Relaxed structures from a DFT study of the aqueous equilibrium [Sr(C2H7O7P2)(H2O)6]⁺ ⇌ [Sr(C2H6O7P2)(H2O)5] + H2O + H⁺; ligand, in any protonation state: 1-hydroxyethane-1,1-diphosphonate

They can include metastable forms and fragments. Learned potentials proposed many of the starting structures.

A dissolved species (2 C, 19 H, 13 O, 2 P and 1 Sr atoms, charge +1, singlet), relaxed in B3LYP-D4 in a continuum of water:
37
pbc="F F F"
Sr -0.824 -0.117 -1.351
O 3.223 0.316 -0.039
P 2.995 0.182 1.436
O 3.595 -0.996 2.169
O 3.547 1.493 2.19
C 1.158 0.132 1.803
C 0.861 0.637 3.216
O 0.412 0.867 0.821
P 0.563 -1.603 1.576
O 0.413 -1.87 0.117
O 1.553 -2.514 2.375
O -0.791 -1.785 2.36
H 1.158 1.692 3.3
H -0.213 0.551 3.431
H 1.421 0.06 3.965
O -0.833 0.183 -3.94
O -0.982 2.469 -1.271
O 1.608 0.027 -2.135
O -1.678 -2.469 -2.029
O -3.275 0.364 -2.137
O -2.52 -0.577 0.73
H 3.443 2.316 1.682
H 0.459 1.818 1.012
H 2.485 -2.082 2.377
H -1.56 -1.401 1.844
H -0.053 0.445 -4.452
H -1.593 0.465 -4.471
H -0.238 3.043 -1.034
H -1.514 2.986 -1.896
H 2.237 0.137 -1.373
H 1.915 0.636 -2.822
H -2.142 -2.68 -2.853
H -1.167 -3.264 -1.811
H -3.493 0.869 -2.935
H -3.993 0.554 -1.514
H -3.304 -1.1 0.494
H -2.871 0.217 1.167

A dissolved species (2 C, 21 H, 14 O, 2 P and 1 Sr atoms, charge +1, singlet), relaxed in B3LYP-D4 in a continuum of water:
40
pbc="F F F"
Sr -1.245 0.664 0.76
O 0.255 -0.619 -2.889
P -0.01 -1.834 -1.823
O -0.286 -3.102 -2.557
O -1.003 -1.304 -0.837
C 1.649 -1.941 -0.972
C 2.665 -2.697 -1.828
O 1.389 -2.623 0.265
P 2.272 -0.26 -0.54
O 1.325 0.493 0.322
O 3.709 -0.43 0.102
O 2.681 0.461 -1.886
H 2.3 -3.717 -2.007
H 3.636 -2.751 -1.314
H 2.81 -2.201 -2.797
O -2.722 2.851 1.038
O -1.152 1.621 -1.753
O 0.354 3.062 0.245
O -0.144 1.626 2.985
O -2.919 0.167 2.775
O -3.648 0.069 -0.197
O -0.432 -1.496 2.095
H 0.263 2.506 2.961
H -2.613 -0.377 3.517
H -4.456 0.494 0.128
H 1.074 2.403 0.263
H -3.538 2.919 0.52
H 0.24 -1.919 1.518
H -0.57 2.396 -1.694
H -0.691 1.628 3.786
H 0.586 3.715 0.921
H 2.216 -2.988 0.621
H 0.014 -1.354 2.943
H -0.676 0.984 -2.318
H -3.76 0.023 -1.159
H 3.714 -0.575 1.065
H -3.425 0.885 3.186
H -2.266 3.694 0.889
H 0.452 -0.917 -3.793
H 1.951 0.446 -2.541

A dissolved species (2 C, 17 H, 12 O, 2 P and 1 Sr atoms, charge +1, singlet), relaxed in B3LYP-D4 in a continuum of water:
34
pbc="F F F"
Sr -1.025 -0.495 0.889
O 0.903 -1.93 -0.146
P 1.968 -1.28 -0.984
O 3.372 -1.143 -0.462
O 1.95 -2.06 -2.394
C 1.387 0.452 -1.354
C 2 1.048 -2.618
O -0.05 0.49 -1.392
P 1.801 1.41 0.16
O 1.2 0.738 1.345
O 3.368 1.56 0.166
O 1.298 2.889 -0.022
H 1.714 2.104 -2.724
H 1.632 0.492 -3.494
H 3.096 0.975 -2.597
O -1.169 0.335 3.345
O -1.278 2.325 0.643
O -1.251 -2.699 2.198
O -2.215 -1.767 -1.038
O -3.564 -0.032 1.129
H 2.717 -1.876 -2.963
H -0.365 0.077 -2.214
H 3.768 0.664 0.016
H 0.324 2.928 0.207
H -0.356 0.583 3.812
H -1.744 -0.049 4.025
H -1.922 2.604 -0.028
H -1.582 2.744 1.465
H -1.234 -3.576 1.784
H -1.755 -2.814 3.018
H -3.113 -2.129 -1.006
H -1.704 -2.406 -1.56
H -4.239 -0.712 0.982
H -3.933 0.548 1.813

A dissolved species (2 C, 15 H, 11 O, 2 P and 1 Sr atoms, charge +1, singlet), relaxed in B3LYP-D4 in a continuum of water:
31
pbc="F F F"
Sr 0.801 0.021 -1.453
O -1.458 -0.998 -0.736
P -1.914 -0.919 0.678
O -3.319 -0.261 0.935
O -2.024 -2.384 1.261
C -0.696 0.072 1.653
C -0.876 -0.099 3.158
O 0.613 -0.325 1.213
P -0.895 1.845 1.1
O -0.178 1.968 -0.217
O -0.173 2.74 2.215
O -2.364 2.156 1.175
H -0.761 -1.158 3.436
H -0.118 0.492 3.692
H -1.873 0.239 3.472
O -0.609 0.041 -3.591
O 2.086 1.489 -3.118
O 3.205 0.107 -0.546
O 1.351 -2.468 -1.708
H 1.701 1.951 -3.879
H 4.013 0.071 -1.081
H -0.329 0.25 -4.495
H 0.703 -3.162 -1.905
H 2.218 -2.866 -1.879
H 2.919 1.95 -2.933
H 3.45 -0.274 0.312
H 0.795 2.794 2.125
H 0.871 -1.159 1.641
H -2.449 -2.481 2.133
H -1.481 -0.375 -3.679
H -3.21 0.742 1.021

A dissolved species (2 C, 19 H, 13 O, 2 P and 1 Sr atoms, charge +1, singlet), relaxed in B3LYP-D4 in a continuum of water:
37
pbc="F F F"
Sr -1.31 0.686 0.831
O 0.291 -0.308 -2.845
P 0.059 -1.583 -1.846
O -0.134 -2.829 -2.641
O -0.992 -1.144 -0.873
C 1.695 -1.65 -0.949
C 2.768 -2.317 -1.81
O 1.439 -2.403 0.247
P 2.228 0.037 -0.421
O 1.221 0.718 0.428
O 3.645 -0.112 0.272
O 2.671 0.825 -1.719
H 2.459 -3.346 -2.04
H 3.728 -2.345 -1.274
H 2.91 -1.774 -2.754
O -2.519 3.015 1.079
O -1.058 1.882 -1.54
O -0.131 1.898 2.842
O -2.941 0.265 2.866
O -3.7 0.249 -0.17
O -0.442 -1.459 2.1
H 0.775 2.229 2.74
H -2.589 -0.072 3.704
H -4.496 0.727 0.108
H -3.042 3.371 0.343
H 0.262 -1.829 1.523
H -0.622 2.744 -1.619
H -0.555 2.506 3.466
H 2.274 -2.754 0.599
H -0.036 -1.369 2.975
H -0.576 1.294 -2.153
H -3.81 0.112 -1.124
H 3.617 -0.283 1.23
H -3.578 0.95 3.123
H -2.055 3.783 1.447
H 0.577 -0.549 -3.743
H 1.967 0.832 -2.4

A dissolved species with 12 outer waters (2 C, 43 H, 25 O, 2 P and 1 Sr atoms, charge +1, singlet), relaxed in B3LYP-D4 in a continuum of water:
73
pbc="F F F"
Sr -0.327 -0.673 -0.07
O 2.348 -0.48 0.259
P 2.932 -0.559 1.666
O 3.615 -1.834 2.073
O 3.942 0.644 1.911
C 1.498 -0.307 2.825
C 1.918 0.268 4.177
O 0.488 0.473 2.183
P 0.718 -1.958 2.992
O 0.42 -2.481 1.625
O 1.678 -2.855 3.862
O -0.574 -1.819 3.866
H 2.325 1.279 4.04
H 1.054 0.324 4.854
H 2.694 -0.355 4.642
O 0.41 -0.627 -2.638
O -0.374 1.862 -0.779
O 2.305 1.911 -1.041
O -1.103 -3.043 -0.941
O -2.68 -0.348 -1.242
O -2.146 -0.987 1.968
H 3.65 1.564 1.635
H 0.637 1.452 2.354
H 2.586 -2.816 3.47
H -1.329 -1.492 3.259
H 1.193 -0.123 -2.95
H -0.34 -0.181 -3.097
H 0.596 2.048 -0.912
H -0.784 2.002 -1.647
H 2.419 1.026 -0.613
H 2.446 1.756 -2.004
H -1.121 -3.094 -1.926
H -0.384 -3.67 -0.688
H -3.079 -1.219 -1.399
H -3.42 0.202 -0.885
H -2.758 -1.674 1.608
H -2.65 -0.134 2.063
O 0.814 3.051 2.602
H 1.613 3.246 2.066
H 0.037 3.367 2.089
O -0.6 -3.023 -3.643
H -1.275 -2.749 -4.282
H -0.103 -2.201 -3.434
O 3.188 3.086 1.166
H 3.888 3.756 1.14
H 2.96 2.872 0.227
O -1.53 3.325 1.194
H -1.927 4.142 0.858
H -1.151 2.862 0.404
O 2.217 1.241 -3.667
H 1.467 1.802 -3.994
H 2.87 1.203 -4.381
O -0.026 2.646 -4.294
H -0.728 2.013 -4.022
H -0.131 3.41 -3.707
O 1.2 -4.415 -0.148
H 1.054 -3.875 0.658
H 1.786 -3.839 -0.692
O -4.777 1.145 -0.288
H -5.62 0.664 -0.28
H -4.957 1.963 -0.777
O -3.368 1.419 2.115
H -3.961 1.368 1.334
H -2.708 2.103 1.859
O 2.707 -2.519 -1.561
H 2.672 -1.788 -0.899
H 2.106 -2.227 -2.265
O -3.335 -3.121 0.719
H -2.616 -3.186 0.047
H -4.151 -3.011 0.209
O -1.829 0.635 -3.643
H -2.305 0.232 -4.385
H -2.283 0.325 -2.822

A dissolved species with 12 outer waters (2 C, 45 H, 26 O, 2 P and 1 Sr atoms, charge +1, singlet), relaxed in B3LYP-D4 in a continuum of water:
76
pbc="F F F"
Sr -1.407 0.113 -0.071
O 0.807 -0.838 -3.245
P 0.252 -2.143 -2.513
O 0.109 -3.299 -3.461
O -0.999 -1.687 -1.796
C 1.529 -2.603 -1.23
C 2.68 -3.39 -1.869
O 0.884 -3.396 -0.22
P 2.198 -1.131 -0.332
O 1.164 -0.088 -0.028
O 2.878 -1.753 0.915
O 3.39 -0.592 -1.204
H 2.296 -4.349 -2.241
H 3.468 -3.59 -1.129
H 3.119 -2.841 -2.713
O -2.259 2.668 -0.106
O -0.502 1.387 -2.298
O 1.625 2.545 -0.939
O -0.897 1.186 2.32
O -3.495 -0.07 1.553
O -3.602 0.108 -1.567
O -1.07 -2.132 1.288
H -0.255 1.927 2.466
H -4.222 -0.669 1.327
H -4.399 0.374 -1.085
H 1.546 1.719 -0.416
H -2.653 2.873 -0.969
H -0.363 -2.623 0.81
H 0.222 1.968 -1.974
H -1.722 1.488 2.729
H 1.104 3.236 -0.47
H 0.434 -4.169 -0.646
H -0.696 -1.923 2.172
H -0.033 0.665 -2.772
H -3.497 0.782 -2.282
H 2.772 -1.28 1.883
H -3.913 0.81 1.68
H -2.995 2.763 0.544
H 1.634 -0.869 -3.825
H 3.286 0.212 -1.806
O -2.88 1.952 -3.475
H -3.158 2.87 -3.333
H -1.962 1.896 -3.111
O 3.195 1.865 2.486
H 2.384 2.427 2.544
H 3.848 2.301 3.052
O -0.096 4.273 0.331
H -0.253 5.198 0.087
H -0.944 3.786 0.168
O 2.981 -0.538 -4.619
H 2.819 -0.276 -5.539
H 3.181 0.294 -4.139
O 0.84 3.247 2.63
H 0.688 3.8 3.411
H 0.538 3.778 1.85
O -0.597 -5.29 -1.581
H -1.43 -4.866 -1.275
H -0.387 -4.795 -2.405
O -4.295 2.596 1.751
H -5.178 2.846 1.433
H -4.191 3.056 2.599
O 2.665 -0.706 3.128
H 2.827 0.262 2.973
H 1.707 -0.802 3.381
O -2.697 -3.575 -0.772
H -2.512 -3.404 0.166
H -2.143 -2.892 -1.224
O 0.04 -1.05 3.596
H -0.336 -0.198 3.268
H -0.284 -1.17 4.518
O -0.799 -1.502 6.19
H -1.763 -1.474 6.298
H -0.465 -0.845 6.822
O 3.328 1.515 -2.756
H 2.712 2.085 -2.235
H 4.195 1.945 -2.698
